Computed values

Within r2SCAN+rVV10, Ba2GaSnP [P21/m] is found to have a DOS(EF) (with SOC) of 0.03 per eV per atom.